Calculated properties

According to r²SCAN, CsB3O3F2(OH)2 in P21/c has a cesium 5p occupation number per atom of 6.0, a band center ε_5p − E_VBM of occupied Cs states of -4.88 eV, a hydrogen 1s occupation number per atom of 0.4, a band center ε_1s − E_VBM of occupied H states of -6.01 eV, a boron 2p occupation number per atom of 1.0 and a band center ε_2p − E_VBM of occupied B states of -4.49 eV.